Computed values

rVV10 gives Cu2RhI6 (R-3) a density of states within about 0.4 eV of the Fermi energy of 0.850 states/eV per atom.
LDA gives the neutral point defect V(Ga) (site 2 of 4) in orthorhombic InGa4AlP6 (indium gallium aluminum phosphide) (No. 25) (vs. pure elements, 24 atoms/cell) (remark: doubtful: it includes the strain energy of another functional's geometry) an energy of formation of 4.54 eV.
HSE06 gives the (001) face of alpha-UB2C (d_slab = 12.2 Å) an E_vac − EF of 4.54 eV.
HSE06 gives the neutral point defect Ge(Si) (site 2 of 7) in monoclinic GeSi13 (No. 5) (56-atom supercell, Ge-rich conditions) (remark: doubtful: it includes the strain energy of another functional's geometry) an energy of formation of 0.05 eV.